First-principles data

Compound; Symmetry; Theory; Volume [Å³/atom]
Ba2ScCAs; P-6m2; GGA-PBE; 30
CoNiAl2; P4/mmm; GGA-PBEsol; 12